First-principles data

* ScCrN2 in Fmmm: r2SCAN+rVV10 mass per unit volume 5.21 g cm⁻³, E_hull (compound itself excluded from the hull) 20 meV per atom, cohesive energy per atom 5.98 eV atom⁻¹
* NaMn3O6 in Cmmm: r2SCAN calculated Eg^dir 0.61 eV
* glaserite-type K₃O₈ScV₂: PBEsol mass per unit volume 3.08 g cm⁻³
* cubic VZn₃ in #221, (110) facet: r2SCAN work function Φ 4.22 eV
* orthorhombic FeO₈Ta₂V in #44: r2SCAN+U magnetic moment 0.25 Bohr magnetons per atom
* tetragonal KLiSe in #129: HSE06 calculated Eg^dir 3.54 eV, mass per unit volume 2.83 g cm⁻³, E_hull (compound itself excluded from the hull) -39 meV per atom
* Rb2InCrCl6 in Fm-3m: r2SCAN+U mass per unit volume 3.14 g cm⁻³, E_hull (compound itself excluded from the hull) 50 meV per atom
* zinc-blende AlAs: r2SCAN+rVV10 mass per unit volume 3.72 g cm⁻³, E_hull (compound itself excluded from the hull) -608 meV per atom, cohesive energy per atom 4.01 eV atom⁻¹ [experiment: density 3.79 g/cm³ (298 K), cohesive energy 178 kcal/mol]